Simulation summary

With r2SCAN meta-GGA, we obtain for an H atom (neighbours Ga at 1.79 Å (which has 4 O), In at 2.02 Å (5 O); nearest O at 2.49 and 2.56 Å) at an O vacancy holding one H (charge +1; as H on metal; the missing O was bonded to 1 In, 1 Ga and 1 Zn; nearest metals Ga at 1.8 Å, In at 2.1 Å, Zn at 2.3 Å, Ga at 3.1 Å and In at 3.7 Å) in a-InGaZnO (In:Ga:Zn = 3:2:1) (remark: such values missed their lab check, which had only other elements; a learned potential made the glass) a quadrupole coupling C_Q of ²H of 0.036 MHz and a field-gradient asymmetry η of 0.74.

Calculations on diffusion of the interstitial F along the (101)[010] symmetric tilt grain boundary in θ-CuAl2 with DFT (PBEsol) (remark: not checked against measurements; a lower structure of the clean boundary exists) yield a migration barrier (along [010]) of 1.46 eV, a migration barrier (along [-101]) of 1.46 eV, a migration barrier in the easiest direction minus the bulk's of 1.22 eV and a migration barrier in the easiest direction minus the bulk's, plus the segregation energy of 0.75 eV.

With rev-vdW-DF2, we obtain for the band of the C-C stretch of CH3 bonded to C (one mode per cell) at the reacting site before the step Et* + H* → C2H6 (earlier: C2H6 dissociates at a bond to H) on clean (110) surface of molybdenum (1.1 nm² supercell) (remark: such values missed their lab check in r2SCAN+rVV10) a harmonic wavenumber of 950 cm-1.

With optB86b-vdW, we obtain for a van der Waals heterobilayer of CdCl2 on SnSe2, antiparallel, with an interlayer shift halfway between AbC AcB and AbC BaC stacking (stacking sequence read from the bottom up, capital letters denote anions, lattice-matched by strain) (remark: not checked against measurements; sensitive to the choice of valence shells) an energy relative to AbC AcB stacking of 14.02 meV per unit cell and an interlayer spacing between the facing atomic planes of 3.193 Å.

Calculations on one impact of a neutral 15 eV Ar atom on rearranged form of amorphous Si3N4 with F and NH (incident along the normal, aimed at a point 0.1 Å from the highest Si atom, on a line that passes 0.69 Å from F 0.6 Å above the top and 0.10 Å from Si 0.8 Å below the top, slab at 0 K, depths below the host's highest atom, negative above it) with r2SCAN molecular dynamics (remark: one trajectory, not a mean; a learned potential made the glass) yield a kinetic energy of the projectile (at 1.3 fs) of 15.01 eV, a kinetic energy of the projectile (at 8.8 fs) of 14.88 eV, a kinetic energy of the projectile (at 16.3 fs) of 13.42 eV, a kinetic energy of the projectile (at 23.8 fs) of 7.86 eV, a kinetic energy of the projectile (at 25.3 fs) of 6.69 eV and a kinetic energy of the projectile (at 38.8 fs) of 3.44 eV.

Calculations on the reaction TiBr4* → TiBr3* + Br* on Al-terminated γ-TiAl(110) precovered with 3.7 CH3CH(CH2)CH3 per nm² (1.37 nm² surface supercell) with harmonic transition-state theory on RPBE//rev-vdW-DF2 (remark: the surface itself rearranges; may include the slab's own magnetism; the program warned about an electronic state; an adsorbed state may be short-lived; the layer rearranges into a higher form than its reference, and a lower one may exist; may include a further rebuilding of the surface; getting through the layer probably has a higher barrier; no saddle, as the path falls straight to the products; may be too fast, as any rise to the separated fragments isn't counted; the reactant is unbound in this method, so this means little) yield a log10 of the forward rate constant in s⁻¹ (200 °C) of -10.0, a log10 of the forward rate constant in s⁻¹ (300 °C) of -6.3 and a log10 of the forward rate constant in s⁻¹ (400 °C) of -3.7.

Calculations on a near-interface Si vacancy in SiO2/Si0.75Ge0.25(110) with the Si0.75Ge0.25 strained to match Si (z = 2.9 Å into Si0.75Ge0.25, with z = 0 at interface 1, site surrounded by 2 Ge and 2 Si nearest neighbours) with HSE06 hybrid DFT (remark: one site in one model; includes a wider rearrangement of the stack; its rebonding leaves an atom further out short of a bond; not converged with the cell's size; this method missed its lab check) yield a transition level above valence band of Si0.75Ge0.25 (0/-2) of 0.74 eV, a transition level below conduction band of Si0.75Ge0.25 (0/-2) of 0.15 eV, a transition level above valence band of amorphous SiO2 (0/-2) of 4.56 eV and a transition level below conduction band of amorphous SiO2 (0/-2) of 2.91 eV.

With HSE06 ΔSCF on r2SCAN+rVV10 geometries, we obtain for a surface Hf atom (bonded to 5 O and 2 F, and to F of the adsorbate; 1.4 Å below the adsorbate-free surface's top heavy atom) beside intact adsorbed BF3 on monoclinic HfO2 with a fluorinated (001) face carrying bridging fluorine at an areal density of 7.6 nm⁻² (surface concentration Γ = 0.95 nm⁻²) (remark: its lab check passed, but had no case like this; one of several forms of this termination; the surface is metastable, as it has a lower form; less sure for a transition metal in a compound) a core-level Hf 4f7/2 binding-energy shift (relative to the substrate's own line) of 0.77 eV.

With BEEF-vdW on rev-vdW-DF2 geometries, we obtain for an ordered monolayer of the sulfonic acid C18H38O3S (R-SO3H → RSO3* + ½ H2, R = octadecyl) on bare Ir(111) (4.49 molecules per nm², 2 per cell) (remark: this kind of calculation missed its lab check; such changes were mostly too negative) a change in work function on coating of -1.79 eV.

With PBEsol on r2SCAN geometries, we obtain for cobalt replacing silicon (Co_Si) in tetragonal molybdenum disilicide (I4/mmm, No. 139) (chemical potentials bounded by the elemental phases or spontaneous vacancy formation, competing compounds not considered) (remark: not checked against measurements; may not be converged with the cell's size) a solution energy (Mo-rich, Co from bulk Co) of 1.45 eV and a solution energy (Si-rich, Co from bulk Co) of 2.35 eV.

Calculations on the reaction Sb2(g) → Sb2* (adsorption of a growth species) on bare InP(110) surface (surface cell area 1.47 nm²) with r2SCAN+rVV10 (remark: not checked against measurements) yield an adsorption energy (negative if bound) of -1.88 eV.

Calculations on CH4 adsorbed on fluorinated bixbyite Y2O3(111), with 9.3 F per nm² (coverage 0.52 per nm², intact) with RPBE-D3//r2SCAN+rVV10 (remark: not checked against measurements; one of several forms of this termination) yield an adsorption energy (negative if bound) of -0.15 eV.

Calculations on titanium replacing hafnium (Ti_Hf) in HZO (Pc, No. 7) (total magnetic moment 2 μB for q = +2 and 1 μB for q = +1) with r2SCAN meta-GGA (remark: the same atoms are lower as another defect; one charge would lose its carrier to a band; such values missed their lab check) yield an effective phonon energy (charge +2, along the +2/+1 configuration coordinate) of 27 meV, a relaxation energy (charge +1, from the geometry of charge +2) of 0.98 eV, a Huang Rhys factor (charge +1, from the geometry of charge +2) of 24, an effective phonon energy (charge +1, along the +2/+1 configuration coordinate) of 34 meV and an emission width at 0 K (electron capture at charge +2) of 0.49 eV.

Calculations on one N atom replacing one O atom in amorphous Ga-Zn oxide (Ga:Zn atomic ratio 5:1) (O site, d(Ga–O) = 1.81, 1.92 Å and d(Zn–O) = 2.02 Å in the defect-free cell) with DD-PBE0 (remark: a learned potential made the glass; not checked against measurements, and a related check on crystals missed; one site in one model) yield a reaction energy of filling the O vacancy (negative if favourable) (from ½N2, charge 0 when empty and -1 when filled, Fermi level at the conduction band minimum) of -0.97 eV and a reaction energy of filling the O vacancy (negative if favourable) (from ½N2, charge +2 when empty and -1 when filled, Fermi level at the conduction band minimum) of -3.45 eV.

Calculations on an excess bromine atom in a-Ti35Si22N43 (in one cell, at the highest saddle of the easiest endless path, with nearby atoms Ti 2.40, Ti 2.42, Ti 2.44, N 2.57, Ti 2.59, N 2.71, Ti 2.74 Å away, without zero-point energy) with PBEsol on rescaled r2SCAN geometries (remark: not checked against measurements; a site's energy may be too low, if the glass itself settled; a saddle's energy may be too low, if the glass itself settled; a most stable site has a host atom moved to another place, and a lower one may have been missed; for H in metallic glasses such barriers are mostly above the measured ones; a learned potential made the glass) yield an activation energy of diffusion of 4.85 eV.

Calculations on an O atom (bonded to 3 In; 3.45 Å from the defect) at an O vacancy (charge +2; the missing O was bonded to 3 In; nearest metals In at 2.4 Å, In at 2.5 Å, Zn at 2.8 Å, In at 3.2 Å and In at 3.4 Å) in non-crystalline In-Zn oxide of metal composition In:Zn = 2:1 with r2SCAN meta-GGA (remark: not checked against measurements; a learned potential made the glass; without the cell's charged background, about 0.2 eV higher per unit of positive charge; with the core hole its sign may differ) yield an initial-state O 1s binding-energy shift (relative to its element's mean in the defect-free film) of -0.26 eV and an initial-state O 1s binding-energy shift (relative to the same atom without the defect) of 0.05 eV.

Calculations on Be on Ga's site next to F on O's site in β-Ga2O3 (C2/m) (in its lowest form at each charge) with DD-r2SCAN (remark: the supercell may bias an open shell's anisotropy; not checked against measurements) yield a slope of the formation energy with tensile biaxial strain in the (001) plane (charge +1, Fermi level at the valence band top) of 51 meV/% and a slope of the formation energy with tensile strain under uniaxial stress along [100] (charge +1, Fermi level at the valence band top) of -3 meV/%.

Calculations on an O vacancy near the interface of amorphous Al2O3 on amorphous SiO2 (0.9 Å into the amorphous SiO2 from interface 1, total charge 0, reaction: Si-Si + H2O → Si-OH + H-Si) with RPBE (remark: one path at one site in one model; an end point may not be fully relaxed; not checked against measurements) yield an energy of the initial state relative to the neutral site alone and H2O in the gas of 0.26 eV.

Calculations on ZrO2 in the tetragonal P42/nmc phase with 3.12% lanthanum and 3.12% vanadium substitution on the cation sublattice (fully relaxed, single Zr30LaVO64 SQS) with r2SCAN+rVV10 yield an effective coordination number of La of 7.9, a mean bond length of La of 2.405 Å, an effective coordination number of Zr of 6.6, a mean bond length of Zr of 2.150 Å, an effective coordination number of V of 4.0 and a mean bond length of V of 1.738 Å.

Calculations on yttrium replacing tin (Y_Sn) in rutile tin dioxide (charge 0, spin 1/2, about Cs symmetry, nucleus: Sn with 6 O at 2.03 to 2.08 Å, 4.96 Å from the atom with the most spin, mean of 2 alike) with PBEsol on HSE06 geometries (remark: the isotropic part lacks core polarization) yield an isotropic ¹¹⁹Sn hyperfine coupling a of 20.3 MHz and an axial ¹¹⁹Sn hyperfine coupling b (A∥ = a + 2b) of -0.27 MHz.

Calculations on an interstitial O2 molecule in a-InZnO with In:Zn = 1:2 (at a site beside a void where it rests at charge 0 as a triplet O2 molecule, with O bonded to Zn at 2.25 Å, Zn at 2.41 Å, and O bonded to no metal) with r2SCAN meta-GGA (remark: a learned potential made the glass; not checked against measurements, and a related check on crystals missed; one site in one model; includes a lasting rearrangement of the glass) yield a transition level below conduction band (-1/-2) of 0.23 eV.

Calculations on nickel disilicide(375) (fluorite-type, no reconstruction, stoichiometric stepped surface with (111) terraces ending in a full Si-Ni-Si layer, edge termination ranked second in stability by PBEsol at the midpoint of the chemical potential range, minimum coordination number 5 (on Si)) with LDA on rescaled PBEsol geometries (remark: not checked against measurements) yield a work function of 4.98 eV.

With ωB97M-V//r2SCAN+rVV10, we obtain for the reaction Mg* + 2 CH3SH(g) → Mg vacancy holding 2 H + Mg(SCH3)2(g) at a top Mg atom (originally bonded to 5 O) on clean MgO(100) slab (surface unit cell of 1.41 nm²) (remark: r2SCAN+rVV10 missed its lab check on which materials etch) an overall reaction energy per atom removed of 2.91 eV.

Calculations on breaking of the Si–O bond in the SiO2 model compound Si(OH)3-OSiH3 by HF combined with H3PO4 under aqueous conditions (with 3 extra water molecules treated explicitly, 1 mol L⁻¹ preassembled etchant, via an associative pathway) with LC-ωPBE-D3(BJ)/SMD//B3LYP-D4 (remark: this method missed its lab check) yield a Gibbs energy of the second intermediate relative to the separated reactants (adduct, 25 °C) of 28.7 kJ/mol.

Calculations on H3PO4-assisted aqueous Si–N bond hydrolysis at SiF2-NH in the cyclic silicon nitride cluster model SiF2NH(SiH2NH)3 (extra explicit waters: 3, etchant: 1 M, mechanism: associative) with r2SCAN-D4/SMD//B3LYP-D4 (remark: this method missed its lab check; ωB97M-V's Si-N barriers are far below those from measured etch rates) yield a Gibbs energy barrier at 25 °C (largest rise from the reactants or any minimum reached first) of 76.0 kJ/mol and a log10 of the Eyring rate per bond in s⁻¹ (25 °C, 1 mol/L of etchant) of -0.5.

Calculations on the etch step CH3Cl(g) → CH3 (on 1 Al and 2 Ru) + Cl (on 2 Ru) (CH3Cl breaking its C-Cl bond) on bare RuAl(110) (1.00 nm² cell) with rev-vdW-DF2//r2SCAN+rVV10 (remark: not checked against measurements; its electronic state is in doubt; r2SCAN+rVV10's magnetism here may be an artefact) yield an activation barrier (from the adsorbed state) of 0.73 eV, a transition-state energy (relative to the separated reactants) of 0.05 eV and a reverse barrier of 2.18 eV.

With DD-r2SCAN, we obtain for a lithium interstitial paired with carbon replacing oxygen (Li_i–C_O) in quartz (silica) (P3221, No. 154) (spin magnetic moments of 2 and 1 μB in charge states +1 and 0, respectively, metastable in charge state 0) (remark: the pair isn't bound at some charges) a transition level above valence band (+1/0) of 5.28 eV and a transition level below conduction band (+1/0) of 5.30 eV.

Calculations on oxygen replacing arsenic paired with a gallium-on-arsenic antisite (O_As–Ga_As) in ZB gallium arsenide (charge 0, spin 1/2, about C1 symmetry, nucleus: As with 4 Ga at 2.45 to 2.50 Å, 4.04 Å from the atom with the most spin) with DD-PBE0 on HSE06 geometries (remark: the isotropic part lacks core polarization) yield an isotropic ⁷⁵As hyperfine coupling a of 58.3 MHz and an axial ⁷⁵As hyperfine coupling b (A∥ = a + 2b) of 21.8 MHz.

With HSE06 on r2SCAN geometries, we obtain for an O atom (bonded to 3 In and 1 Zn; 3.80 Å from the defect) at an O vacancy (charge +2; the missing O was bonded to 1 In and 4 Zn; nearest metals Zn at 2.0 Å, Zn at 2.1 Å, Zn at 2.3 Å, In at 2.4 Å and Zn at 3.0 Å) in non-crystalline In-Zn oxide of metal composition In:Zn = 1:3 (remark: such values missed their lab check; a learned potential made the glass; includes a lasting rearrangement of the glass) a quadrupole coupling C_Q of ¹⁷O of -1.41 MHz.

Calculations on gaseous In(O2CH)3 (name: tris(formato)indium) with binary-encounter-Bethe (BEB) theory on G0W0 levels//ωB97X-D3(BJ) (remark: not checked against measurements) yield a total electron-impact ionization cross section at 12 eV of 0.0391 Å², a total electron-impact ionization cross section at 15 eV of 1.29 Å², a total electron-impact ionization cross section at 20 eV of 4.36 Å², a total electron-impact ionization cross section at 30 eV of 9.94 Å², a total electron-impact ionization cross section at 50 eV of 15.9 Å² and a total electron-impact ionization cross section at 70 eV of 18.0 Å².

With PBE0-D3(BJ) on r2SCAN+rVV10 geometries, we obtain for the reaction Zn-O + HCl → Zn-Cl + H-O of one molecule with one Zn-O bond in InGaZnO4 (amorphous) (lowest value found among bonds of this type) (remark: the same calculation in r2SCAN+rVV10 missed its lab check on reaction energies; a learned potential made the glass; the search is unsure in glasses with a metal; the attacked bond doesn't fully break) a reaction energy (from the free gas and the empty glass, negative if favourable) of -1.13 eV.

With PBEsol + Landauer transport, we obtain for N at the Σ11 (332)[1-10] symmetric tilt grain boundary in fcc Cu (interstitial, 3.34 solute atoms per nm²) (remark: the same calculation in r2SCAN missed its lab check on pure metals' clean boundaries; may not be converged) a specific resistance added to the clean boundary's of 0.288 fΩ m², a specific resistance of 0.469 fΩ m², a mean electron reflection probability of 34.5 % and a Landauer conductance per area of 0.7353 ×10¹⁵ S/m².